Sr4SnO6 in R-3c | r2SCAN+rVV10 | K0: 101 GPa
SrCaBN2Cl in R3m | DFT-r2SCAN | K0: 55 GPa